First-principles data

| Formula | Method | Electron capture coefficient (radiative) [10⁻¹³ cm³/s] |
|---|---|---|
| Ca point defect in the Al9Ga27N36 host | HSE06 momentum matrix elements and transition energies | 0.311 |
| Zn–P in Ga30In6N36 | HSE06 momentum matrix elements and transition energies | 0.747 |
| Sb point defect in the GaN host | HSE06 momentum matrix elements and transition energies | 2.06 |
| Mg point defect in the Al6Ga30N36 host | HSE06 momentum matrix elements and transition energies | 1.50 |
| Ba point defect in the Al4Ga26In6N36 host | HSE06 momentum matrix elements and transition energies | 0.0611 |
| Ba-O defect in Al1Ga34In1N36 | HSE06 momentum matrix elements and transition energies | 1.41 |